{"compound": "reaction cyclo[C(CHC)CHCHCHCH]* → CHCHCHC(CH)CHC* on Ru(0001) precovered with 3.9 O per nm²", "system": "surface cell area 1.02 nm²", "method": "harmonic transition-state theory on rev-vdW-DF2", "remark": "this method missed its lab check on clean surfaces' barriers; the layer rearranges into a higher form than its reference, and a lower one may exist", "log10 of the forward rate coefficient in s⁻¹ at 200 °C": 1.5, "log10 of the forward rate coefficient in s⁻¹ at 300 °C": 3.5, "log10 of the forward rate coefficient in s⁻¹ at 400 °C": 4.9, "log10 of the reverse rate coefficient in s⁻¹ at 300 °C": 8.8}
{"compound": "conversion of adsorbed Al(C2H5)3Cl and adsorbed Rh(CO)2 into adsorbed Al(C2H5)2Cl and adsorbed Rh(C2H5)(CO)2 on Al/Rh-terminated RhAl(110)", "method": "harmonic transition-state theory on optB88-vdW//rev-vdW-DF2", "remark": "the same calculation in rev-vdW-DF2 missed its lab check on barriers; only an estimate, as no saddle converged", "log10 of the forward reaction rate per site in s⁻¹ at unit coverages and 200 °C": 7.1, "log10 of the forward reaction rate per site in s⁻¹ at unit coverages and 300 °C": 8.1, "log10 of the forward reaction rate per site in s⁻¹ at unit coverages and 400 °C": 8.8, "log10 of the reverse reaction rate per site in s⁻¹ at unit coverages and 300 °C": 4.9}
{"compound": "the reaction Al(C2H5)* → Al* + C2H5* on Al-terminated θ-CuAl2(001)", "method": "harmonic transition-state theory on rev-vdW-DF2", "remark": "this method missed its lab check on barriers", "log10 of the forward rate coefficient in s⁻¹ at 200 °C": 8.9, "log10 of the forward rate coefficient in s⁻¹ at 300 °C": 9.4, "log10 of the forward rate coefficient in s⁻¹ at 400 °C": 9.8, "log10 of the reverse reaction rate per site in s⁻¹ at unit coverages and 300 °C": 7.9}
{"compound": "SiClI2_ads → SiI2_ads + Cl_ads on silicon-terminated Mo3Si(110)", "method": "harmonic transition-state theory on RPBE//rev-vdW-DF2", "log10 of the forward rate coefficient in s⁻¹ at 200 °C": 6.1, "log10 of the forward rate coefficient in s⁻¹ at 300 °C": 7.3, "log10 of the forward rate coefficient in s⁻¹ at 400 °C": 8.1, "log10 of the reverse reaction rate per site in s⁻¹ at unit coverages and 300 °C": 10.3}
{"compound": "Al(N(CH3)2)3F* decomposition to Al(N(CH3)2)3* + F* on the Al termination of Al3Ti(110)", "method": "harmonic transition-state theory on r2SCAN+rVV10//rev-vdW-DF2", "remark": "the same calculation in rev-vdW-DF2 missed its lab check on barriers", "log10 of the forward rate coefficient in s⁻¹ at 200 °C": 8.1, "log10 of the forward rate coefficient in s⁻¹ at 300 °C": 9.1, "log10 of the forward rate coefficient in s⁻¹ at 400 °C": 9.8, "log10 of the reverse reaction rate per site in s⁻¹ at unit coverages and 300 °C": 7.6}
{"compound": "reaction of adsorbed N(CH3)2 with adsorbed CH3OH to form adsorbed HN(CH3)2 and CH3O on Mo(111)", "method": "harmonic transition-state theory on r2SCAN+rVV10//rev-vdW-DF2", "remark": "the same calculation in rev-vdW-DF2 missed its lab check on barriers", "log10 of the forward reaction rate per site in s⁻¹ at unit coverages and 200 °C": 8.2, "log10 of the forward reaction rate per site in s⁻¹ at unit coverages and 300 °C": 9.0, "log10 of the forward reaction rate per site in s⁻¹ at unit coverages and 400 °C": 9.5, "log10 of the reverse reaction rate per site in s⁻¹ at unit coverages and 300 °C": 5.1}
{"compound": "F-transfer step from adsorbed SiHF2 to the Ir(211) surface, SiHF2* → SiHF* + F*", "method": "harmonic transition-state theory on rev-vdW-DF2", "remark": "this method missed its lab check on barriers", "log10 of the forward rate coefficient in s⁻¹ at 200 °C": 2.7, "log10 of the forward rate coefficient in s⁻¹ at 300 °C": 4.5, "log10 of the forward rate coefficient in s⁻¹ at 400 °C": 5.7, "log10 of the reverse reaction rate per site in s⁻¹ at unit coverages and 300 °C": 7.4}
{"compound": "O-transfer step from adsorbed NC(O)O to the Cu(111) surface, NC(O)O* → NCO* + O*", "method": "harmonic transition-state theory on RPBE//rev-vdW-DF2", "log10 of the forward rate coefficient in s⁻¹ at 200 °C": 8.8, "log10 of the forward rate coefficient in s⁻¹ at 300 °C": 9.5, "log10 of the forward rate coefficient in s⁻¹ at 400 °C": 10.0, "log10 of the reverse reaction rate per site in s⁻¹ at unit coverages and 300 °C": 1.7}
{"compound": "the reaction CHCHC* → CCHC* + H* on Rh(111)", "method": "harmonic transition-state theory on rev-vdW-DF2", "remark": "this method missed its lab check on barriers", "log10 of the forward rate coefficient in s⁻¹ at 200 °C": 6.4, "log10 of the forward rate coefficient in s⁻¹ at 300 °C": 7.6, "log10 of the forward rate coefficient in s⁻¹ at 400 °C": 8.4, "log10 of the reverse reaction rate per site in s⁻¹ at unit coverages and 300 °C": 8.6}
{"compound": "PH2* → PH* + H* on the Si-terminated tetragonal MoSi2(112) surface", "method": "harmonic transition-state theory on r2SCAN+rVV10//rev-vdW-DF2", "remark": "the same calculation in rev-vdW-DF2 missed its lab check on barriers", "log10 of the forward rate coefficient in s⁻¹ at 200 °C": 6.8, "log10 of the forward rate coefficient in s⁻¹ at 300 °C": 7.7, "log10 of the forward rate coefficient in s⁻¹ at 400 °C": 8.4, "log10 of the reverse reaction rate per site in s⁻¹ at unit coverages and 300 °C": 3.5}
{"compound": "reaction Al(CH3)2(Cp)* → Al(CH3)2* + (Cp)* on Al/Co-terminated CoAl(110)", "method": "harmonic transition-state theory on RPBE//rev-vdW-DF2", "remark": "a lower path, on which other bonds change too, may exist; further bonds break past the saddle; the reactant is unbound in this method, so this means little", "log10 of the forward rate coefficient in s⁻¹ at 200 °C": 10.8, "log10 of the forward rate coefficient in s⁻¹ at 300 °C": 11.1, "log10 of the forward rate coefficient in s⁻¹ at 400 °C": 11.3}
{"compound": "dissociation of adsorbed CHNH2 into adsorbed CNH2 and adsorbed H on the Ru/Si-terminated (110) surface of CsCl-type RuSi", "method": "harmonic transition-state theory on optB88-vdW//rev-vdW-DF2", "remark": "the same calculation in rev-vdW-DF2 missed its lab check on barriers", "log10 of the forward rate coefficient in s⁻¹ at 200 °C": 6.8, "log10 of the forward rate coefficient in s⁻¹ at 300 °C": 7.6, "log10 of the forward rate coefficient in s⁻¹ at 400 °C": 8.3, "log10 of the reverse reaction rate per site in s⁻¹ at unit coverages and 300 °C": 8.9}
{"compound": "Langmuir–Hinshelwood step IrCl* + H* → Ir* + HCl* on the Al/Ir-terminated (110) face of IrAl", "method": "harmonic transition-state theory on optB88-vdW//rev-vdW-DF2", "remark": "the same calculation in rev-vdW-DF2 missed its lab check on barriers", "log10 of the forward reaction rate per site in s⁻¹ at unit coverages and 200 °C": -7.7, "log10 of the forward reaction rate per site in s⁻¹ at unit coverages and 300 °C": -4.0, "log10 of the forward reaction rate per site in s⁻¹ at unit coverages and 400 °C": -1.3, "log10 of the reverse reaction rate per site in s⁻¹ at unit coverages and 300 °C": 11.7}
{"compound": "ligand loss from Al(N(CH3)2)2Br* to give Al(N(CH3)2)Br* and N(CH3)2* on aluminum-terminated γ-TiAl(110)", "method": "harmonic transition-state theory on optB88-vdW//rev-vdW-DF2", "remark": "the same calculation in rev-vdW-DF2 missed its lab check on barriers", "log10 of the forward rate coefficient in s⁻¹ at 200 °C": 4.9, "log10 of the forward rate coefficient in s⁻¹ at 300 °C": 6.4, "log10 of the forward rate coefficient in s⁻¹ at 400 °C": 7.4, "log10 of the reverse reaction rate per site in s⁻¹ at unit coverages and 300 °C": 6.6, "log10 of the reactive uptake coefficient per gas-surface collision at T = 300 °C": 0.0}
{"compound": "the reaction Co(CH3C(O)CHC(CH2)O)(acac)* → Co(acac)* + CH3C(O)CHC(CH2)O* on Co(0001)", "system": "acac: acetylacetonate", "method": "harmonic transition-state theory on RPBE//rev-vdW-DF2", "remark": "no saddle, and the path may rise further", "log10 of the forward rate coefficient in s⁻¹ at 200 °C": 6.1, "log10 of the forward rate coefficient in s⁻¹ at 300 °C": 7.4, "log10 of the forward rate coefficient in s⁻¹ at 400 °C": 8.3, "log10 of the reverse reaction rate per site in s⁻¹ at unit coverages and 300 °C": 8.1}
{"compound": "dissociation step MoO2(NH)(ad) → MoO2(ad) + NH(ad) on β-Mo2N(001) with mixed Mo/N termination", "method": "harmonic transition-state theory on RPBE//rev-vdW-DF2", "log10 of the forward rate coefficient in s⁻¹ at 200 °C": 2.1, "log10 of the forward rate coefficient in s⁻¹ at 300 °C": 4.0, "log10 of the forward rate coefficient in s⁻¹ at 400 °C": 5.3, "log10 of the reverse reaction rate per site in s⁻¹ at unit coverages and 300 °C": 1.8}